First-principles data

Within r²SCAN, the (0 1 0) face of LiMg₄RhF₁₂ (lithium magnesium rhodium fluoride) [Cmm2, No. 35] is found to have an energy of adsorption of CO using the density functional chosen for this attempt of -2.42 eV and an adsorbate bond length d(CO) of 1.127 Å.

Within r2SCAN+rVV10, the (112̄0) face of HgBe₃I₆ (mercury beryllium iodide) [R3̄, No. 148] is found to have an energy of adsorption of CO using the density functional chosen for this attempt of -0.74 eV and an adsorbate bond length d(CO) of 1.124 Å.

Within r²SCAN, the (0 0 1) face of TmLuCl₆ (thulium lutetium chloride) [C2, No. 5] is found to have an energy of adsorption of CO using the density functional chosen for this attempt of -0.02 eV.

Within r²SCAN, the (1 1 0) face of magnesium fluoride [Pbcn, No. 60] is found to have an energy of adsorption of CO using the density functional chosen for this attempt of -0.49 eV and an adsorbate bond length d(CO) of 1.122 Å.

Within r²SCAN, the (0 1 0) face of LuInF₆ (lutetium indium fluoride) [P2₁/m, No. 11] is found to have an energy of adsorption of CO using the density functional chosen for this attempt of -0.38 eV.

Within r²SCAN, the (101̄10) face of Y₂AlCr₂F₁₅ (yttrium aluminum chromium fluoride) [R3̄, No. 148] is found to have an energy of adsorption of CO using the density functional chosen for this attempt of -1.11 eV and an adsorbate bond length d(CO) of 1.118 Å.

The (0 0 1) face of Mg₃Co₂F₁₂ (magnesium cobalt fluoride) [P4̄2₁m, No. 113] was studied in r²SCAN, where its energy of adsorption of CO using the density functional chosen for this attempt equals -0.24 eV and its adsorbate bond length d(CO) equals 1.122 Å.

Within r²SCAN, the (102) surface of AgTaF6 [P42/mcm] is found to have an energy of adsorption of CO using the density functional chosen for this attempt of -0.72 eV and an adsorbate bond length d(CO) of 1.124 Å.

Within r2SCAN+rVV10, the (43̄1̄1) face of KBe₆I₁₃ (potassium beryllium iodide) [R3̄, No. 148] is found to have an energy of adsorption of CO using the density functional chosen for this attempt of -0.93 eV and an adsorbate bond length d(CO) of 1.123 Å.